| compound | space group | case | functional | remark | result |
|---|---|---|---|---|---|
| surface Ti–N(CH₃)₂ bond scission, Ti(N(CH₃)₂)3* → Ti(N(CH₃)₂)2* + N(CH₃)₂*, on Si/Ti-terminated Ti₅Si₃(0001) | - | - | harmonic transition-state theory on r2SCAN+rVV10//rev-vdW-DF2 | the same calculation in rev-vdW-DF2 missed its lab check on barriers; run without spin, with rev-vdW-DF2's change with spin added; the program warned about an electronic state | log10(k1/s⁻¹), forward step, T = 200 °C 9.2; log10(k1/s⁻¹), forward step, T = 300 °C 9.9; log10(k1/s⁻¹), forward step, T = 400 °C 10.5; log10 of the reverse rate constant in s⁻¹ at 300 °C, per site at unit coverages 5.2 |
| amorphous In-Ga-Zn-O (In:Ga:Zn = 3:1:2) | - | In atom (with a share of the trapped electrons; neighbours O at 2.20, 2.26, 2.28, 2.40 and 2.59 Å; nearest metal In at 2.90 Å; 2.02 Å from the defect) at an O vacancy (charge 0; the missing O was bonded to 4 In; nearest metals In at 2.0 Å, In at 2.1 Å, In at 2.2 Å, In at 2.6 Å and Ga at 3.5 Å) | DFT-r2SCAN | a learned potential made the glass; includes a lasting rearrangement of the glass | sphere-projected s population difference for the same atom (defective minus defect-free) 0.17 |
| otherwise clean GaAs(110) surface | - | reaction CH3* + H* → CH4(g) (recombinative desorption) at two bonded surface atoms (Ga-CH3 and Sb-H), 1.35 nm² cell | r2SCAN+rVV10 | - | Bader charge of reacting Sb (TS) -0.22 e; Bader charge of reacting Ga (TS) 0.82 e; Bader charge of reacting H (TS) -0.09 e; Bader charge of reacting C (TS) -0.38 e |
| baddeleyite-type hafnium oxide | - | fluorine atom occupying an oxygen lattice site adjacent to a lutetium atom occupying a hafnium lattice site, in its lowest form at each charge | HSEsol | the supercell may bias an open shell's anisotropy; not checked against measurements | dE_f/dε_∥ ((001) biaxial strain, tension positive, charge state -1, EF = E_VBM) -113 meV/%; strain derivative of the defect formation energy under uniaxial tension along [100], charge state -1, Fermi level at the VBM -109 meV/% |
| amorphous SiO2 with one OH group to six Si (modelled as Si36O75H6) | - | reaction Si-O + H2S → Si-SH + H-O of one molecule with one Si-O bond, at one 1.59 Å bond picked as typical, with the attacked Si bonded to 4 O, and the leaving O to 2 Si at an angle of 172° to the bond | PBE0-D3(BJ) on r2SCAN+rVV10 geometries | the same calculation in r2SCAN+rVV10 missed its lab check on reaction energies; the glass is a bond-switching model; the attacked bond doesn't fully break | reaction energy relative to the gas-phase molecule and the pristine glass (negative = exothermic) 1.60 eV |
| N2H4 adsorbed on Ir(111) precovered with 2.5 Me-amd per nm² | - | 1.61 nm² cell, Me-amd: N,N'-dimethylacetamidinate | rev-vdW-DF2 | - | closest N(ads)–Ir(surf) contact 2.13 Å; largest N-H bond length inside the adsorbate 1.04 Å; nitrogen–nitrogen bond length in the adsorbate 1.46 Å |
| rock salt GaN with Cr on 16.7% of the cation sites | - | stress-free, one quasi-random Ga40Cr8N48 cell | DFT (LDA) | the same calculation in r2SCAN+rVV10 missed its lab check; an electronic state is unsure | energy difference from the wurtzite phase, E − E_wurtzite 545.9 meV per formula unit |
| a shorted capacitor of polar (Pca21) Hf0.5Zr0.5O2 (001) between O-ended RuO2(100) electrodes | - | 8 cation planes thick, ordered alloy, rutile RuO2 strained to fit the film, abrupt single-domain model, polarization counted from cubic fluorite, with 1/2 O removed for each outermost cation at its top interface, polarized away from the top interface | LDA on r2SCAN+rVV10 geometries | not checked against measurements; sensitive to spin; sensitive to spin in the reference capacitor; the reference film became distorted at an interface | ΔΦBn (top interface, vs. stoichiometric interface) -1.38 eV |
| CH₃CHNCH₃ on the Ni/Si-terminated NiSi(010) surface (b < a < c setting) | - | - | RPBE//rev-vdW-DF2 | the same calculation in rev-vdW-DF2 missed its lab check | adsorption energy E_ads (negative = bound) -1.06 eV; formation energy w.r.t. CH₄(g) + NH₃(g) + H₂(g) 2.74 eV |
| gas-phase conversion of IrF₆ to Ir(PH₂)F₅ via protonolysis by PH₃ with release of HF | - | - | ωB97X-D3(BJ) | spin-contaminated; a ground state's spin is unsure; a species has a lower, rearranged form | distance between the newly bonded Ir and P atoms in the first product 2.29 Å; MBO(Ir–P) for the new bond in the first product 0.93; Ir Hirshfeld charge (first product) 0.60 e |
| reactant complex of the gas-phase ligand exchange AlH(CH3)2 + Al(N(CH3)2)3 → Al(N(CH3)2)(CH3)2 + AlH(N(CH3)2)2 | - | singlet | r2SCAN-D4//ωB97X-D3(BJ) | not checked against measurements | enthalpy relative to the separated reactants at 298 K -148.6 kJ/mol |
| reaction Zr(CH3)Cp2Cl* → ZrCp2Cl* + CH3* on Al-terminated D023-ZrAl3(110) | - | - | RPBE//rev-vdW-DF2 | only an estimate, as no saddle converged | activation barrier relative to the adsorbed reactant 0.58 eV |
| isolated Cu adatom on Al(111) with 25% Bi in the top layer | - | - | r2SCAN+rVV10 | the adatom is metastable, as it's lower once it enters or rearranges the surface; the adatom is partly embedded, or the surface buckles under it; the added element's arrangement is assumed | energy change on exchange with a top-layer atom -0.108 eV |
| amorphous In-Ga-Zn-O (In:Ga:Zn = 3:2:1) | - | H atom (neighbours In at 1.85 Å (which has 5 O), In at 1.89 Å (5 O); nearest O at 2.43 and 2.45 Å) at interstitial H (charge -1; as H on metal; nearest metals In at 1.9 Å, In at 1.9 Å, Zn at 2.3 Å, In at 2.7 Å and Ga at 3.3 Å) | DFT-r2SCAN | such values missed their lab check, which had only other elements; a learned potential made the glass; usually not the lowest form at this charge | C_Q(²H) 0.048 MHz; ηQ 0.67 |
| additional tungsten atom in the amorphous Si₂N₂O matrix | - | charge +2, mean over cells' lowest sites | DFT-r2SCAN | this method missed its lab check; a learned potential made the glass; the guest binds to a flaw of the glass in some cells | NN distance around W 1.85 Å |
| Mn at the Ir/TaN coincidence phase boundary, (111) plane of Ir against the N-terminated (0001) plane of WC-type TaN | - | one solute atom per 1.02 nm², matched at 16:13 surface cells, rotated by 13.9°, TaN strained by 2.7% and 2.7% | RPBE | the same calculation in r2SCAN missed its lab check; an idealized interface, with no sites tried inside the TaN; the fracture surfaces are metastable | Rice-Wang strengthening energy per solute atom (positive = strengthening, negative = embrittling), solute remaining on the Ir surface -0.82 eV |
| InAlP₂ | #115 | arsenic atom occupying an indium lattice site | DFT-HSE06 | - | trap level Et − Ev (+2/+1) 0.72 eV; trap depth Ec − Et (+2/+1) 1.55 eV; trap level Et − Ev (+1/0) 1.09 eV; trap depth Ec − Et (+1/0) 1.18 eV |
| interstitially incorporated C close to where the Al₂O₃ film meets the 4H-SiC(0001) substrate | - | 4.0 Å into the amorphous Al2O3 from interface 2, the C face, (000-1), of 4H-SiC against Al2O3, bonded to 1 Al + 2 O at charge +2, bonded to 5 Al at charge -4 | DFT-HSE06 | one site in one model; a metastable level; the glass itself may hold the carrier; includes a wider rearrangement of the stack; not converged with the cell's size; its depth differs with its charge; this method missed its lab check | thermodynamic transition level ε(0/-1) relative to the 4H-SiC valence band maximum 3.10 eV; E_CBM − ε(0/-1) in 4H-SiC 0.03 eV; defect level (0/-1) above EV of a-Al₂O₃ 5.18 eV; EC − Et (0/-1, a-Al₂O₃) 0.26 eV; thermodynamic transition level ε(-2/-3) relative to the 4H-SiC valence band maximum 2.31 eV; E_CBM − ε(-2/-3) in 4H-SiC 0.83 eV |
| amorphous GaZnO_x (Ga/Zn = 1/1) | - | Ga atom (bonded to 4 O; 3.94 Å from the defect) at an O vacancy (charge 0; the missing O was bonded to 1 Ga and 3 Zn; nearest metals Zn at 1.4 Å, Zn at 1.8 Å, Zn at 2.1 Å, Ga at 2.2 Å and Ga at 3.5 Å) | DFT-r2SCAN | not checked against measurements; a learned potential made the glass; with the core hole its sign may differ | Ga 1s binding energy shift without final-state effects, relative to the Ga average in the defect-free film -0.41 eV; Ga 1s BE shift (initial state only, same atom, defective minus pristine) 0.00 eV |
| m-zirconia | - | germanium atom occupying a zirconium lattice site adjacent to a silicon atom occupying a zirconium lattice site, charge +1, spin 1/2, about C1 symmetry, nucleus: Ge with 5 O at 1.80 to 1.93 Å, part of the defect, 4.77 Å from the atom with the most spin | DFT-HSE06 | the isotropic part lacks core polarization | ⁷³Ge A-tensor principal component with the smallest absolute value 0.03 MHz; intermediate-magnitude principal value of the ⁷³Ge hyperfine tensor 0.14 MHz; ⁷³Ge principal hyperfine coupling constant (largest in magnitude) 0.15 MHz |
| reaction HCl + Sn(OH)₃(NHSnF₃) → SnF₃Cl + Sn(OH)₃(NH₂) in aqueous solution | - | undissociated molecules at 1 mol/L in pure water, no explicit solvent | ωB97M-V/SMD//B3LYP-D4 | checked against only a few measurements | ΔG of reaction (25 °C) -46.9 kJ/mol; electronic reaction energy -42.0 kJ/mol |
| A-type lanthanum oxide | - | germanium atom occupying a lanthanum lattice site adjacent to a vacancy on the oxygen sublattice, charge 0, spin 1/2, on the O site with 4 La at a mean 2.39 Å, about Cs symmetry, nucleus: La with 7 O at 2.34 to 2.94 Å, 3.89 Å from the atom with the most spin, mean of 2 alike | PBEsol on HSE06 geometries | this charge is never the stable one | integrated spin magnetization in the atom's Voronoi volume 0.018 electrons |
| BH₃ adsorbed on Ru(0001) precovered with hexafluoroacetylacetonate at 1.3 per nm² | - | 1.59 nm² cell, hfac: hexafluoroacetylacetonate | optB88-vdW//rev-vdW-DF2 | the same calculation in rev-vdW-DF2 missed its lab check on clean surfaces; the clean surface's cell may differ in width | ΔE_ads relative to the clean surface (positive = weaker adsorption) -0.07 eV |
| one Au adatom on strained Mo(110) (εxx = εyy = +1.5%) | - | - | transition-state theory on PBEsol with r2SCAN+rVV10's prefactor | not checked against measurements | adatom hop rate per path along the easy diffusion direction at 25 °C 7.4e+07 s⁻¹; adatom hop rate per path along the easy diffusion direction at 100 °C 4.8e+08 s⁻¹; adatom hop rate per path along the easy diffusion direction at 250 °C 4e+09 s⁻¹; adatom hop rate per path along the easy diffusion direction at 400 °C 1.3e+10 s⁻¹ |
| beta-silicon nitride | - | gold atom occupying a silicon lattice site, charge -3, atom: Si with 4 N at 1.62 to 1.77 Å, 3.5 Å from the defect | r2SCAN ΔSCF | such values missed their lab check; the frozen core may make Si's shifts 10 to 20% too large | Si 2p core-level shift relative to the perfect crystal -2.16 eV; initial-state Si 2p binding-energy shift with respect to the pristine crystal -2.11 eV; final-state contribution to the Si 2p core-level shift relative to the perfect crystal -0.05 eV |
| amorphous In-Ga-Zn-O (In:Ga:Zn = 1:3:6) | - | O atom (bonded to 1 In, 1 Ga and 2 Zn; 3.36 Å from the defect) at interstitial H (charge -1; as a hydroxyl; nearest metals Zn at 2.3 Å, Zn at 2.4 Å, Ga at 2.6 Å, Zn at 2.6 Å and In at 3.0 Å) | HSE06 on r2SCAN geometries | such values missed their lab check; a learned potential made the glass; metals trap two of the electrons, and in HSE06 such forms are almost never as stable as charge +1; includes a lasting rearrangement of the glass | ¹⁷O quadrupolar coupling constant C_Q 2.43 MHz |
| bare NiAl(110) surface | - | ordered monolayer of the amine C8H19N (R-NH2 → RNH2*, R = octyl), 4.33 molecules per nm², 1 per cell | rev-vdW-DF2 | this kind of calculation missed its lab check | monolayer height, measured from the uncoated surface's highest atom to the molecules' highest atom with H omitted 10.7 Å |
| polar orthorhombic (Pca21) HfO2 with Be on 3.12% of the cation sites and compensating vacancies on 1.56% of the O sites | - | (111) film at +2% biaxial strain, one quasi-random Hf31BeO63 cell, uniform polarization reversal with oxygen crossing the cation planes, through Pbcm | DFT (LDA) | not checked against measurements | polarization switching barrier 189.9 meV per formula unit; E_reversed − E_initial (dopants fixed in place) 17.4 meV per formula unit; ferroelectric polarization Ps along c, half of the total reversal 2P_s 74.9 μC/cm2 |
| amorphous Al₂O₃ with 7.2×10¹⁴ F atoms/cm² | - | ligand transfer F* + HBr → Br* + HF, which hands Br to a top Al atom (originally bonded to 2 O and 2 F), 1.11 nm² cell | r2SCAN+rVV10 | one patch of a glass that a learned potential made; the surface is metastable, as it has a lower form | new Br–Al bond length in the product 2.24 Å |
| Ca-Si co-doped wurtzite AlN with 16.7% Ca and 16.7% Si on the cation sites | - | (0001) film at +3% biaxial strain, one quasi-random Al32Ca8Si8N48 cell, uniform polarization reversal through the layered hexagonal structure | DFT (LDA) | not checked against measurements | polarization switching barrier 261.8 meV per formula unit; E_reversed − E_initial (dopants fixed in place) -5.5 meV per formula unit; ferroelectric polarization Ps along c, half of the total reversal 2P_s 114.4 μC/cm2 |
| LaF₃ (0001) | - | ligand transfer F* + AlCl(CH3)2 → Cl* + AlF(CH3)2, which hands Cl to a top La atom (originally bonded to 9 F; already with 1 Cl in place of as many F), 1.33 nm² cell | ωB97M-V//r2SCAN+rVV10 | not checked against measurements | energy of the most stable bound state found, relative to the separated reactants -2.33 eV |
| complex of Ni_W and a nearby H adatom in unsupported monolayer 2H-WSe₂ | - | - | DFT-HSE06 | such sites, shapes and spins missed their lab check | d(Ni–Se) to the nearest neighbour at q = 0 2.31 Å; net atomic charge of Ni from Bader analysis, charge state 0 0.32 e; d(H–Se) to the nearest neighbour at q = 0 1.48 Å; H atom height h relative to the outer atomic plane of the sheet at charge 0 1.19 Å; net atomic charge of H from Bader analysis, charge state 0 -0.10 e; total spin magnetisation (q = -1) 0.0 μ_B |